First-principles data

Calculations on In2Ni3Mg in P-3m1 with r²SCAN yield a crystal density of 8.14 g cm⁻³, an energy above the convex hull of competing phases of 36 meV/atom, a cohesive energy per atom of 3.58 eV per atom and a Fermi-level density of states of 0.51 per eV per atom.
With r²SCAN, we obtain for Al2MgCaLi2N4 in Pc a crystal density of 2.79 g cm⁻³, an energy above the convex hull of competing phases of 64 meV/atom and a cohesive energy per atom of 4.45 eV per atom.
With r²SCAN, we obtain for CaNiSi2 in Cmcm a crystal density of 3.86 g cm⁻³, an energy above the convex hull of competing phases of -12 meV/atom, a cohesive energy per atom of 4.63 eV per atom and a Fermi-level density of states of 0.39 per eV per atom.
Calculations on Al3NiCu4S8 in P-4 with r²SCAN yield a crystal density of 3.73 g cm⁻³, an energy above the convex hull of competing phases of 11 meV/atom and a cohesive energy per atom of 4.23 eV per atom.